| crystal | space group | system | theory | work function [eV] |
|---|---|---|---|---|
| La2ZnBi4 | No. 115 | (113) surface plane | r2SCAN meta-GGA | 4.0 |
| Ba(O2)2 | C2/c | (100) surface | r2SCAN+rVV10 | 4.6 |
| Co3ZnN | Pm-3m | (310) surface | r2SCAN meta-GGA | 4.5 |
| Mn2Al | No. 139 | (105) surface plane | r2SCAN meta-GGA | 4.3 |